Computed values

Calculations on Zn on the Co site at the Σ11 (113)[11̄0] symmetric tilt grain boundary in fluorite CoSi₂ (substituted for the most compressed Co atom, one solute atom per 0.94 nm² of grain boundary) with DFT (r2SCAN) (remark: not checked against measurements) yield an impurity segregation energy with respect to a substitutional lattice site in bulk CoSi₂ (negative if bound) of 0.86 eV.